DFT results

Measurements on undoped NbYO4 (C2/c) find an optical gap of 4.3 eV (luminescence excitation spectrum). HSE06 gives Bi incorporated on the Nb sublattice in monoclinic NbYO4 (1/4 substitution) a calculated widest gap near the Fermi level of 3.540 eV and a calculated gap between filled and empty levels of 3.540 eV.
r2SCAN+D3(BJ) gives Ga5In3Te4Se4 (Pm) a calculated widest gap near the Fermi level of 0.880 eV and a calculated gap between filled and empty levels of 0.880 eV.
HSE06 gives a neutral Hg antisite on the Zn site (site 3 of 4) in Zn4HgCd3S8 (Pm) (cell size N_atoms = 32) a calculated widest gap near the Fermi level of 1.956 eV and a calculated gap between filled and empty levels of 1.956 eV.
Experimentally, undoped AlAgTe2 (chalcopyrite, I-42d) has a band gap of 2.27 eV (300 K). HSE06 predicts that Hg incorporated on the Ag sublattice in chalcopyrite AlAgTe2 (1/8 substitution) (remark: doubtful) has a calculated widest gap near the Fermi level of 1.242 eV, a net spin moment of the cell of 0.500 μB and a largest spin moment on one atom of 0.148 μB.